Calculated properties

TaAl3 in I4/mmm, (110) surface, D022 structure, 16.3 Å slab, with a stepped cut in a cell of 5.42 × 8.50 Å by r²SCAN -> work function 4.0 eV; vs measured: TaAl3 (phase not stated): work function = 3 eV (1500 K, approximate)
amorphous In-Ga oxide (In:Ga = 2:1), O atom (of a hydroxyl; neighbours In at 2.24 Å (which has 5 O), In at 2.29 Å (6 O), In at 2.37 Å (6 O); H at 0.982 Å; 0.98 Å from the defect) at interstitial H (charge -1; as a hydroxyl; nearest metals In at 2.4 Å, In at 2.5 Å, In at 2.5 Å, In at 2.9 Å and Ga at 3.2 Å) by HSE06 on r2SCAN geometries (remark: such values missed their lab check; a learned potential made the glass; it may ionize in a larger cell; metals trap two of the electrons, and in HSE06 such forms are almost never as stable as charge +1; includes a lasting rearrangement of the glass; the sign means little, as η is near 1) -> ¹⁷O quadrupolar coupling constant C_Q 4.69 MHz, quadrupolar asymmetry parameter ηQ 0.86
Si–Si bond rupture in aqueous medium with HF2⁻ as the etching species (silicon represented by the cluster Si(SiH3)F2–SiH3), extra explicit waters: 4, etchant: 1 M, mechanism: associative by r2SCAN-D4/SMD//B3LYP-D4 (remark: this method missed its lab check) -> ΔG(separated reactants → product complex) at 25 °C -130.0 kJ/mol
wurtzite ZnO, Tc substituting for Zn, charge +3, spin 1, about C3v symmetry, nucleus: O with 3 Zn at 1.97 Å and 1 Tc at 2.11 Å, 2.11 Å from the atom with the most spin by r2SCAN on HSE06 geometries -> e²qQ/h for ¹⁷O -0.83 MHz, spin density integrated over the atom's Voronoi cell 0.022 electrons
amorphous In-Ga-Zn oxide (In:Ga:Zn = 5:1:6), In atom (bonded to 5 O; to 6 O without the defect; 2.69 Å from the defect) at an O vacancy holding two H (charge +2; as one H on metal and a hydroxyl; the missing O was bonded to 2 In and 1 Ga; nearest metals Ga at 1.8 Å, In at 2.3 Å, In at 2.4 Å, Zn at 3.4 Å and Zn at 3.7 Å) by r²SCAN (remark: not checked against measurements; a learned potential made the glass; without the cell's charged background, about 0.2 eV higher per unit of positive charge; with the core hole its sign may differ) -> initial-state In 1s binding energy relative to the average for indium in the defect-free film -0.17 eV, initial-state In 1s core-level shift (CLS) from the same atom's binding energy in the pristine structure -0.32 eV
splitting of surface-bound SiCl3OH into adsorbed SiCl2OH and one chlorine adatom on the silicon-terminated (110) face of Mo3Si precovered with 11.8 oxygen atoms per square nanometer, lateral cell area: 1.35 nm² by harmonic transition-state theory on rev-vdW-DF2 (remark: this method missed its lab check on clean surfaces' barriers; the layer has a lower arrangement that the search missed; the surface itself rearranges) -> common logarithm of the reaction probability per surface collision from the gas phase at 300 °C, layer blocking not included -8.5
zinc blende GaP, Si substituting for Ga, defect charge +1, local symmetry Td by HSE06 at r2SCAN's lattice -> average Si–P bond length (4 bonds of the defect Si, 64-site supercell, single k-point) 2.282 Å
TiN/o-ZrO2/TiN stack in short circuit ((001)-oriented Pca2_1 film, Ti-terminated (111) electrodes), 8 cation planes thick, rock-salt TiN strained to fit the film, abrupt single-domain model, polarization counted from cubic fluorite, with 1/2 N added for each outermost cation at its top interface by LDA on r2SCAN+rVV10 geometries (remark: not checked against measurements) -> energy difference between polarization states (up minus down) -0.25 J/m2